First-principles data

formula & space group & case & functional & remark & result \\
\hline
(0001) face of low quartz (α-SiO$_2$), terminated by geminal silanols at 9.7 per nm² & - & I atom (bonded to Hf; one of 4 alike) of intact adsorbed HfI4, coverage = 0.70/nm2 & r²SCAN on r²SCAN+rVV10 geometries & - & ground-state Bader charge of I -0.49 e; q$_{Bader}$(I) with the core hole (hole charge included) 0.14 e; gain in QTAIM electron population of the adsorbate due to the core hole (exaggerates the charge transfer) 0.09; spread of the I 3d5/2 initial-state shifts across like atoms (highest minus lowest) 0.44 eV \\
a (111) superlattice of rock-salt MgO and BeO & - & 3 and 1 cation planes in turn, stress-free, space group C2/m, pseudocubic axes a ≤ b ≤ c, single domain at 0 K and fixed strain & DFT (LDA) & not checked against measurements; the rock-salt cell is probably only metastable; r2SCAN+rVV10 misses the rise in permittivity seen in real (Be,Mg)O films & smallest principal component of the static permittivity tensor 8.41; middle eigenvalue of the static dielectric tensor 11.0; static dielectric constant κ along the highest-permittivity principal axis 12.4 \\
Pd2Al & Pnma & - & optB88-vdW//rev-vdW-DF2 & counts from a falsely ferromagnetic state of an element & enthalpy of formation at 298 K (harmonic approximation) -0.824 eV atom⁻¹ \\
gas-phase reaction [Hf(OH)4]2 → 2 Hf(OH)4 & - & - & a collision-limit estimate on ωB97M-V//PBE0-D3(BJ) & not checked against measurements & upper bound on log10(k∞/s⁻¹) at 200 °C 5.2; upper bound on log10(k∞/s⁻¹) at 300 °C 8.0; upper bound on log10(k∞/s⁻¹) at 400 °C 10.0 \\
interstitial Ga atom in hydrogenated amorphous carbon (a-C:H) containing 36 at.% H & - & midgap Fermi level & DD-PBE0 on r²SCAN geometries & not checked against measurements; the glass is a bond-switching model; no lower charge was tried; charge or spin leaves the guest in some cells & ground-state charge state 0.00 e \\
an isolated pair of neutral S and Ta atoms & - & lowest electronic state found, relative to the separate atoms & scalar-relativistic MP2 & not checked against measurements & interatomic potential at 0.45 Å 2249.7 eV; interatomic potential at 0.5 Å 1610.8 eV; interatomic potential at 0.6 Å 875.5 eV; interatomic potential at 0.7 Å 514.6 eV; interatomic potential at 0.8 Å 316.3 eV \\
aqueous SiF$_3$-OSi(OH)$_3$ + HF reaction (Si–O cleavage, SiO$_2$ cluster model) & - & associative attack at 1 molar etchant, with 3 more water molecules included explicitly & LC-ωPBE-D3(BJ)/SMD//B3LYP-D4 & this method missed its lab check & ΔG‡(25 °C, largest rise from reactants or any earlier minimum) 31.3 kJ/mol; per-bond log10 TST rate (rate in s⁻¹) for 1 M etchant at T = 25 °C 7.3 \\
2H-MoS$_2$ & P6$_3$/mmc & germanium on the molybdenum site & DD-RSH-CAM & - & most positive thermodynamically stable charge state 0.00 e; minimum stable charge state -2 e \\
(0001)-oriented 4H-SiC in which every outermost silicon atom carries one hydrogen atom & - & etch step (*C)3SiH + OH(g) → (*C)3Si• + H2O(g) (OH• taking H), simulation cell of 0.98 nm² & r²SCAN+rVV10 & on the hexagonally stacked one of this polytype's two terraces & Δμ$_⊥$ per cell (outward positive, post-step minus pre-step surface, any gas product gone) -0.01 e Å \\
diamond (C) & - & boron-vacancy complex (B$_\text{C}$–V$_\text{C}$), ground-state configuration in each charge state & hybrid DFT (HSE06) & it may have changed its form & change in defect formation energy at -2% biaxial strain in the (001) plane, most favorable orientation, charge state 0 -24 meV \\
TiC & Fm-3m & Zn on Ti's site & RPBE on r²SCAN geometries & not checked against measurements & dissolution energy of Zn with elemental bulk Zn and Ti as reference states 6.12 eV \\
gaseous Ge(OH)(OtBu) & - & name: (tert-butoxo)(hydroxo)germanium & ωB97M-V//ωB97X-D3(BJ) & - & positive-ion energy change on relaxing from the neutral's geometry -0.36 eV \\
wurtzite AlN with Li on 2.08% of the cation sites and Si on 4.17% of the cation sites & - & stress-free, one quasi-random Al45Si2LiN48 cell & r²SCAN+rVV10 & - & static k value perpendicular to the c-axis at fixed strain 7.85; static relative permittivity ε$_r$ along c at constant strain 9.30 \\
layered hexagonal GaN co-doped with 16.7 cat% Zn and 16.7 cat% Zr, held flat & - & σ = 0, single SQS configuration, Ga$_{32}$Zn$_8$Zr$_8$N$_{48}$ & r²SCAN+rVV10 & - & average effective coordination number of N 3.7; mean bond distance of N to its bonded neighbours 1.994 Å \\
bixbyite In$_2$O$_3$ & Ia$\bar{3}$ & aluminum-carbon pair (Al$_\text{In}$–C$_\text{O}$), charge +2, C1 symmetry, local vibrational mode: the 7th highest of 7, in a phonon gap & DFT (r2SCAN) & its lab check passed, but had no case like this; the structure may be metastable in r2SCAN & vibrational frequency in the harmonic approximation 277 1/cm; ω$_{harm}$ (¹²C → ¹³C at the defect's C) 277 1/cm \\
surface step H$_2$O* + Br* → HBr* + OH* on the (110) face of molybdenum & - & - & r²SCAN+rVV10//rev-vdW-DF2 & the same calculation in rev-vdW-DF2 missed its lab check & activation barrier from reactants adsorbed at infinite separation 1.43 eV \\
bond scission of adsorbed CF$_2$O that gives CF$_2$* and O* on rhodium (111) & - & - & optB88-vdW//rev-vdW-DF2 & the same calculation in rev-vdW-DF2 missed its lab check & transition-state energy relative to the adsorbed reactant 0.95 eV; transition-state energy referenced to the vapour-phase reactant 0.34 eV \\
aqueous cleavage of the Si-Si bond of SiH(OH)-SiH2 in the ring SiH(OH)(SiH2)3 (a cluster model of amorphous silicon) by water & - & direct reaction in pure water with 3 more waters included explicitly, no intermediate adduct & DLPNO-CCSD(T)/CBS//B3LYP-D4 plus ωB97M-V/SMD solvation & this method missed its lab check & ΔG‡(25 °C, largest rise from reactants or any earlier minimum) 75.3 kJ/mol; log10 of the pseudo-first-order Eyring rate constant per bond in s⁻¹ at 25 °C in pure water -0.4 \\
Ni2SnP & Pnma & r2SCAN structure, axes b < c < a & r²SCAN with spin–orbit coupling & - & (ρ₀λ)_a, constant mean free path 20.6 ×10⁻¹⁶ Ω m²; ρ₀λ product along b (constant mean free path approximation) 9.67 ×10⁻¹⁶ Ω m²; c-axis ρ₀λ figure of merit in the constant-mean-free-path approximation 25.0 ×10⁻¹⁶ Ω m²; ρ$_{0λ}$ from the directionally averaged conductivity in the constant-mean-free-path approximation 15.6 ×10⁻¹⁶ Ω m² \\
isolated system of one neutral magnesium atom and one neutral argon atom & - & for the lowest-energy unrestricted determinant found & scalar-relativistic Hartree-Fock & unlike r2SCAN's & difference between the numbers of majority- and minority-spin electrons at 0.4 Å 2 \\
a-In-Sb-O with an In:Sb atomic ratio of 5:1 & - & - & DFT (r2SCAN) & a learned potential made the glass; not checked against measurements & percentage of Sb atoms with coordination number 5 8 %; percentage of Sb atoms with coordination number 6 92 % \\
anatase TiO2 with 1 Al for Ti and 1 interstitial H in 8 formula units & - & lowest arrangement found, stress-free, space group P1, the ideal anatase cell's axes a ≤ b, single domain at 0 K and fixed strain & DFT (PBEsol) & the same calculation in r2SCAN+rVV10 missed its lab check & average static dielectric constant 43.6; static relative permittivity along the a axis 49.8; b-axis static k value 55.9; c-axis static dielectric constant 25.0 \\
Al$_3$Ti & I4/mmm & unsupported (001) film with a thickness of 1.93 nm, made, D022 structure, 9 atomic layers, both faces Al-terminated, 300 K, current along [010] & RPBE on rescaled r²SCAN geometries & not checked against measurements & width-normalised ballistic conductance for a chemical potential shift of -0.2 eV 10.2 G₀/nm; width-normalised ballistic conductance for a chemical potential shift of -0.1 eV 9.35 G₀/nm; width-normalised ballistic conductance for a chemical potential shift of +0.1 eV 9.42 G₀/nm; width-normalised ballistic conductance for a chemical potential shift of +0.2 eV 9.99 G₀/nm \\
gas-phase reaction CoCp(CO) + cyclo[NHSiH2NHSiH2] → CoH(cyclo[NSiH2NHSiH2])Cp(CO) & - & second reactant: a molecular model of a silazane ring of two Si; surface modeled: silicon nitride & PBE0-D3(BJ)//ωB97X-D3(BJ) & not checked against measurements; a structure keeps a stray imaginary mode & singlet TS enthalpy relative to isolated reactants (T = 298 K) 79.4 kJ/mol \\